First-principles data

[r2SCAN meta-GGA] Cd4SSeTe2 (space group No. 121), Cl substitutional on Se (Cl_Se), 1-in-4 replacement: lattice parameter a = 6.352 Å, lattice parameter c = 12.44 Å, average distance from the impurity site to the 4 nearest atoms = 2.851 Å, atomic volume change ΔΩ/Ω_0 = 1.151 %
[DFT (PBEsol)] intermetallic MgScCu2(10-10) slab (space group No. 194), 7.6 Å thick: specific surface energy = 1.7 J m⁻²
[DFT (PBEsol)] Nb3Mo3CN5 (space group No. 156), neutral N vacancy (V_N) (site 5 of 5), supercell size: 48 atoms: average DOS within approximately ±0.4 eV of the Fermi level = 0.486 states/eV per atom
[GAM] Hf2Zr2CN(100) slab (space group No. 65), 15.1 Å thick: work function = 3.4 eV
[r2SCAN meta-GGA] Y2OS2 (space group P21/c), (001) surface, 6.7 Å film: specific surface energy = 0.9 J m⁻²
[PET-OMat-S (machine-learned potential)] intermetallic MgCo4Ga3 (space group No. 166): C44 = 70.23 GPa, isotropic Poisson ratio (VRH) = 0.275, speed of sound (longitudinal, polycrystalline) = 5.762 km/s, aggregate shear-wave velocity V_S = 3.212 km/s, Debye temperature (elastic) = 462.0 K
[PBEsol+DMFT] vanadium titanium oxide V2Ti2O7 (space group No. 2): largest persistent d-electron local moment in the paramagnet = 1.882 Bohr magnetons, max. instantaneous d moment = 2.184 Bohr magnetons
[r2SCAN0] Mg2SiO4 (space group No. 36), As substitutional on Si (As_Si), 1-in-6 replacement: computed largest spacing between adjacent energy levels near the Fermi level = 2.579 eV, computed E_LUMO − E_HOMO = 2.557 eV, M_tot per cell = 1 Bohr magnetons, largest local magnetic moment (spin contribution) = 0.220 Bohr magnetons; vs experimental value: undoped Mg2SiO4 (forsterite, Pnma): band gap 8.8 eV
[r2SCAN meta-GGA] intermetallic Nb5Pt4Cu(110) slab (space group No. 123), 3.9 Å thick: ⟨d_NN⟩ = 2.651 Å, geometric slab thickness excluding atomic radii = 1.871 Å, shortest interatomic distance = 2.416 Å
[PET-OMAD-S (machine-learned potential)] strontium lanthanum germanide SrLaGe4 (space group No. 119): V/N = 24 Å³ per atom
[r2SCAN meta-GGA] V2MoMn (space group Fm-3m), Ti substituting for V, 6.25% Ti: lattice parameter a = 5.933 Å, average distance from the impurity site to the 8 nearest atoms = 2.599 Å, atomic volume change ΔΩ/Ω_0 = 0.647 %
[r2SCAN meta-GGA] barium strontium ruthenium oxide BaSrRu2O6 (space group No. 121), (100)-oriented surface, 8.3 Å thick: computed E_g = 0.0 eV